Computed values

At the MACE-MPA-0 (machine-learned potential) level, Ni2P3V4 in Amm2 shows a formation enthalpy of -0.8 eV atom⁻¹.
At the PBEsol level, LaNiSb in P63/mmc shows a formation enthalpy of -0.9 eV atom⁻¹.
According to r2SCAN, As2Ga3P in C2221 has a formation enthalpy of -0.5 eV atom⁻¹.
According to BEEF-vdW, a freestanding sheet of Se10SnZr4 in C2/m (1 layer) (remark: doubtful: it includes the strain energy of another functional's geometry) has a formation enthalpy of -1.1 eV atom⁻¹.
According to PBEsol, GeHf2O8Si in I-4m2 has a formation enthalpy of -3.0 eV atom⁻¹.
According to vdW-DF2, Al2CuNi2 in P3m1 (remark: doubtful: it includes the strain energy of another functional's geometry) has a formation enthalpy of -0.3 eV atom⁻¹.
According to LDA, Co2LaPSi in I4mm (remark: doubtful: it includes the strain energy of another functional's geometry) has a formation enthalpy of -0.9 eV atom⁻¹.
According to SOGGA, TiCo8 in I4/mmm (remark: doubtful: it includes the strain energy of another functional's geometry) has a formation enthalpy of -0.1 eV atom⁻¹.